DFT results

Task: estimate the PBEsol result for Mn6LuSe8 in Fm-3m (+2% [111] uniaxial strain) (remark: not the ground state).
Answer: net magnetic moment μ 1.70 μB/atom

Q: What does optB88-vdW give for SnPb2SiSb4 in I-4?
A: The average volume per atom is 29.9 A^3/atom.

Q: What does TASK give for Al2AuAgS4 in P222_1?
A: The CBM effective mass is 0.27 m₀.

Q: What does LDA give for Ba4SSe3 in R-3m?
A: The CBM effective mass is 0.41 m₀.

Task: estimate the r²SCAN result for Al4GaAs2Sb3 in I-4m2.
Answer: harmonic mean of the directional hole effective masses 0.200 m₀

Q: What does HLE16 give for Rb3SbO4 in Imm2 (remark: doubtful)?
A: The harmonic mean of the directional hole effective masses is 5.408 m₀.

Q: What does r²SCAN give for BiIn5Ag2Ni2 in P3m1?
A: The ΔHf is 0.00 eV per atom.

Task: estimate the PBEsol result for baddeleyite-type TiO2 (+2% [010] uniaxial strain).
Answer: CBM effective mass 1.51 m₀
Experimentally, unstrained TiO2 (anatase, I41/amd) has an electron mass of 1 m_e (single crystal).

Q: What does rVV10 give for Mn2VTiS8 in P-1 (P-1 atomic arrangement with 67% mixed pairs)?
A: The calculated E_gap is 0.00 eV.

Task: estimate the PBEsol result for Zn5SeTe4 in I-4.
Answer: harmonic mean of the directional hole effective masses 0.189 m₀ and median optical transition energy E_med 4.418 eV

Task: estimate the r²SCAN result for TiRu2MoN4 in P-3m1 (at 9 GPa).
Answer: relative change in volume ΔV/V0 -2.827 %

Q: What does LDA give for Al8Fe4La in I4/mmm (ferromagnetic)?
A: The net magnetic moment μ is 0.42 μB/atom.